{"formula": "SiMe3(NHSiMe3) adsorbed on bare TiN(111), ending in Ti", "case": "non-dissociative adsorption, θ = 0.68 nm⁻²", "xc": "r2SCAN+rVV10", "remark": "the slab's magnetism is unchecked; the slab's magnetism is probably much exaggerated; at best metastable, as a reacted form is lower in r2SCAN+rVV10", "shortest bond from adsorbate C to surface Ti [Å]": 2.53, "shortest bond from adsorbate N to surface Ti [Å]": 2.43, "shortest bond from adsorbate H to surface Ti [Å]": 2.14, "largest change in Si-N bond length on adsorption [Å]": 0.059, "largest change in C-H bond length on adsorption [Å]": 0.032, "largest change in N-H bond length on adsorption [Å]": 0.021}